Calculated properties

* rhombohedral AgCa2LiBr6 [R3, #146]: r²SCAN+D4 lowest optical phonon at the zone centre (negative if imaginary) 45.71 cm⁻¹, mean electronic relative permittivity 3.349, long-wavelength refractive index (mean over directions) 1.830, birefringence (extraordinary less ordinary index) -0.001
* Ag5AuCu2 [I4/mmm]: DFT-PBEsol lowest optical phonon at the zone centre (negative if imaginary) 43.08 cm⁻¹, resistivity from phonons at 300 K (along c) 3.183 μΩ cm, electrons' mean free path at 300 K 32.56 nm
* rhombohedral Fe2LiIO6 [R3, #146]: DFT-HSE06 lowest optical phonon at the zone centre (negative if imaginary) 50.24 cm⁻¹
* tetragonal Pd2Ti [I4/mmm, #139], -3% uniaxial strain along [001]: DFT-HSE06 lowest optical phonon at the zone centre (negative if imaginary) 144.4 cm⁻¹
* orthorhombic In3PAsN [Imm2, #44]: PET-MAD-S 1.6 (machine-learned potential) lowest optical phonon at the zone centre (negative if imaginary) 51.48 cm⁻¹
* rhombohedral ordered InP0.25As0.25Sb0.5 [R3m, #160]: DFT-r2SCAN lowest optical phonon at the zone centre (negative if imaginary) 30.03 cm⁻¹
* tetragonal Bi2Au2O2SSe [P4mm, #99]: vdW-DF2 lowest optical phonon at the zone centre (negative if imaginary) -119.3 cm⁻¹
* Hf2TiNbGe2 [P-4m2]: PET-OMat-S (machine-learned potential) lowest optical phonon at the zone centre (negative if imaginary) 89.93 cm⁻¹
* tetragonal Cu2CaSiS4 [I-42m, #121]: PET-MAD-S 1.6 (machine-learned potential) lowest optical phonon at the zone centre (negative if imaginary) 64.32 cm⁻¹
* monoclinic Sr6SSe3Te2 [C2/m, #12]: DFT-r2SCAN lowest optical phonon at the zone centre (negative if imaginary) 51.34 cm⁻¹, mean lattice thermal conductivity at 300 K 3.973 W/(m K), mean lattice thermal conductivity at 300 K with a single isotope of each element 4.029 W/(m K)
* trigonal Li2H6PtO6 [P-3, #147]: MACE-MPA-0+D3(BJ) (machine-learned potential) lowest optical phonon at the zone centre (negative if imaginary) 169.1 cm⁻¹
* tetragonal InRu3Y4 [P4/mmm, #123]: PET-OMat-S (machine-learned potential) lowest optical phonon at the zone centre (negative if imaginary) 70.15 cm⁻¹
* Cu2ZnGeTe4 [I-4], -1.5% biaxial strain in the (001) plane: MACE-MPA-0 (machine-learned potential) lowest optical phonon at the zone centre (negative if imaginary) 52.36 cm⁻¹
* Ba2TaSnO6 [P4/mmm]: DFT-r2SCAN lowest optical phonon at the zone centre (negative if imaginary) 64.15 cm⁻¹
* Ni6In5Sn [R32]: PET-OMAD-S (machine-learned potential) lowest optical phonon at the zone centre (negative if imaginary) 56.53 cm⁻¹
* tetragonal AgRb5O2Te [P4/mmm, #123]: HISS lowest optical phonon at the zone centre (negative if imaginary) 45.91 cm⁻¹